hexagonal Ru (P6₃/mmc, No. 194), uniaxial tension along [2-1-10] superimposed on a constant hydrostatic pressure of 4 GPa, other stress components relaxed, stress and strain relative to the hydrostatic state | r2SCAN meta-GGA | stiffness of the softest long-wavelength acoustic wave (at 10% tensile strain): 65.3 GPa
reactant complex of the gas-phase oxidative addition Ru(tmm)(CO)2 + SiH2Cl2 → RuH(SiHCl2)(tmm)(CO)2, singlet; tmm: trimethylenemethane | PW6B95-D3(BJ)//ωB97X-D3(BJ) (remark: not checked against measurements) | enthalpy at 298 K relative to the separated reactants: -59.8 kJ/mol